Simulation summary

Task: estimate the PBEsol result for tetragonal ZrNbZn intermetallic in I4mm (remark: doubtful).
Answer: DOS near EF (about ±0.2 eV) 0.948 states/eV per atom and mean magnitude of the group velocity on the Fermi surface 2.928 10⁵ m/s

Task: estimate the r²SCAN result for L12 NiAu₃.
Answer: DOS near EF (about ±0.2 eV) 0.742 states/eV per atom, Drude plasma energy ħω_p averaged over directions 5.950 eV, ⟨ρλ⟩ (orientational average) 9.308 10⁻¹⁶ Ω m² and relative energy vs. the P4/mmm polymorph 57.49 meV atom⁻¹

Q: What does HISS+SOC give for AgCuSb2 in Amm2?
A: The DOS near EF (about ±0.2 eV) is 0.307 states/eV per atom and the mean magnitude of the group velocity on the Fermi surface is 8.021 10⁵ m/s.

Q: What does r²SCAN give for tetragonal HfNbMo₂ intermetallic in P4/mmm?
A: The DOS near EF (about ±0.2 eV) is 1.114 states/eV per atom, the mean magnitude of the group velocity on the Fermi surface is 4.711 10⁵ m/s, the Drude plasma energy ħω_p averaged over directions is 7.202 eV, the Drude plasma frequency for light polarized in the basal plane is 7.252 eV, the c-axis Drude plasma frequency is 7.101 eV and the ⟨ρλ⟩ (orientational average) is 5.874 10⁻¹⁶ Ω m².

Task: estimate the PBEsol result for ZrCo2P2 in P-3m1 (+1% uniaxial strain along [11-20]).
Answer: DOS near EF (about ±0.2 eV) 0.830 states/eV per atom, energy relative to the unstrained structure 0.831 meV atom⁻¹ and uniaxial stress σ (positive in tension) 1.951 GPa

Task: estimate the BEEF-vdW result for rhombohedral hafnium aluminum boride (Hf₃Al₂B₄) in R32.
Answer: DOS near EF (about ±0.2 eV) 0.138 states/eV per atom

Q: What does r²SCAN give for hexagonal zirconium niobium aluminum carbide (ZrNbAlC) in P6̄m2?
A: The DOS near EF (about ±0.2 eV) is 0.371 states/eV per atom.

Q: What does PBEsol give for trigonal Ti₂TaW₃ intermetallic in P3m1?
A: The DOS near EF (about ±0.2 eV) is 1.065 states/eV per atom, the G_VRH is 79.15 GPa, the E_Hill is 212.4 GPa, the single-crystal elastic constant C11 is 326.5 GPa, the single-crystal elastic constant C12 is 185.5 GPa and the single-crystal elastic constant C13 is 166.6 GPa.